When a (100) film of YMnPdSi2 (about 8 Å thick) is calculated with SOGGA, the theoretical bandgap is 0.0 eV.
We ran HISS on SnGeO4 (#109) and found that its theoretical bandgap is 4.3 eV.